DFT results

| formula | space group | case | method | remark | result |
|---|---|---|---|---|---|
| Ti<sub>3</sub>SrBa<sub>2</sub>O<sub>9</sub> | Amm2, no. 38 | - | DFT (PBEsol) | - | mean electron mass 0.63 electron masses |
| Y2ScInN4 | P2/m | -1.6% biaxial strain in the (001) plane | DFT (PBEsol) | - | longest distance from N to its first shell of neighbours 2.405 Å; strain normal to the (001) plane 0.857 % |
| VPt<sub>2</sub>Co<sub>2</sub>Ge | P-6m2, no. 187 | - | DFT (PBE) | doubtful | density of states within about 0.2 eV of the Fermi level 0.773 states/eV per atom; spin polarisation near the Fermi level 3.69 %; largest spin moment on one atom 1.308 μB |
| Bi<sub>2</sub>PbPt<sub>4</sub>Sb | Pmm2, no. 25 | +1.5% biaxial strain in the (001) plane | SevenNet-l3i5 (machine-learned potential) | - | volume 23 Å³ per atom |
| Zn<sub>2</sub>MgO<sub>3</sub> | I-4m2, no. 119 | +2.4% biaxial strain in the (001) plane, other dimensions held | DFT (PBEsol) | without LO-TO splitting | top optical phonon 537 cm⁻¹ |
| ZrMo<sub>3</sub>S<sub>8</sub> | P-6m2, no. 187 | - | DFT (PBEsol) | - | density of states within about 0.4 eV of the Fermi level 0.140 states/eV per atom |
| RuRhCo2 | P3m1 | - | DFT (PBE) | - | net moment 0.8 μB per atom |
| SnMg<sub>4</sub>SiO<sub>8</sub> | F-43m, no. 216 | +3% biaxial strain in the (001) plane, other dimensions held | PBE+D3(BJ) | doubtful | hole mass (harmonic mean over directions) 3.037 m_e |